DFT results

- pristine α-Al2O3(0001), ordered monolayer of the alcohol C10H5F17O (R-OH → RO* + H*, R = 1H,1H,2H,2H-perfluorodecyl, H* on a surface anion): optB88-vdW on rev-vdW-DF2 geometries (remark: not checked against measurements; a small difference, which magnifies errors) ΔE per added molecule (2.56 → 3.41 molecules/nm², ΔE < 0 favorable) -2.7 eV
- wurtzite-type Al0.75Sc0.25N with lanthanum substituted on 8.33% of the cation sites, (0001)-oriented film at +3% epitaxial strain, biaxial, one Al32Sc12La4N48 special quasirandom structure, uniform switching through the hexagonal layered (h-BN-type) phase: DFT-PBEsol (remark: the same calculation in r2SCAN+rVV10 missed its lab check; real films switch at far lower fields) forward intrinsic coercive field (maximum-slope estimate from the switching path) 14.6 MV/cm, backward intrinsic coercive field (maximum-slope estimate from the switching path) 13.1 MV/cm
- gaseous SiMe(OEt), name: ethoxo(methyl)silicon: binary-encounter-Bethe (BEB) theory on Hartree-Fock orbitals with an ωB97M-V threshold (remark: not checked against measurements) electron-impact total ionization cross section (TICS) at 10 eV 0.468 Å², electron-impact total ionization cross section (TICS) at 12 eV 0.986 Å², electron-impact total ionization cross section (TICS) at 15 eV 2.04 Å², electron-impact total ionization cross section (TICS) at 20 eV 4.87 Å², electron-impact total ionization cross section (TICS) at 30 eV 9.01 Å², electron-impact total ionization cross section (TICS) at 50 eV 12.4 Å²
- the gas-phase reaction MoCl5(OH) → MoCl5 + OH: r2SCAN-D4//PBE0-D3(BJ) (remark: not checked against measurements) bond-breaking enthalpy at 298 K 221.3 kJ/mol
- Si0.5Ge0.5(100)-(2×1) with its dimer atoms each bearing one F, etch step (*Si)SiF3 → *SiF + SiF2(g) (SiF2 leaving; once the site has reacted with 2 F2), site with one Si initially bonded to three F (1.56, 1.59, 1.60 Å) and one Si (2.34 Å), cell area 1.22 nm²: ωB97M-V//r2SCAN+rVV10 (remark: r2SCAN+rVV10 missed its lab check on desorption; one random arrangement of the alloy) reaction energy including product desorption 2.32 eV
- m-hafnia, Hf monovacancy, charge -3, spin 1/2, about C1 symmetry, nucleus: O with 2 Hf at 2.05 to 2.09 Å and 1 O at 2.20 Å, with the most spin: r2SCAN on HSE06 geometries (remark: this charge is never the stable one; in a test radical the isotropic part was over 25% off the all-electron value) isotropic hyperfine interaction with the oxygen-17 nucleus -91.4 MHz, electron–nuclear dipolar coupling constant T for ¹⁷O (A∥ = A_iso + 2T) -116 MHz
- a free-standing (011) film of 8 cation layers cut from polar orthorhombic (Pca21) Hf0.5Zr0.5O2, polar axis c, Hf and Zr in alternate planes, with 2 × (OH⁻ added on the positive face and H⁺ added on the negative face) per 37 Å² cell: r2SCAN+rVV10 (remark: the same calculation in HSE06 missed its lab check; sensitive to the arrangement of H; the k-mesh can miss a band edge) bulk-based ionization potential (IP) of the positive polar face 6.11 eV, depth of the bulk valence band maximum below the vacuum level of the negative polar face 5.26 eV
- wurtzite ZnO (11-20) slab model (space group P63mc, 10 cation layers, no substrate), HF uptake: 1 per 29 Å² per face: one-shot HSE06 on r2SCAN+rVV10 orbitals and geometries (remark: this method missed its lab check; sensitive to the arrangement of H; the k-mesh can miss a band edge) ionisation potential from the bulk valence band maximum averaged over the two faces 8.18 eV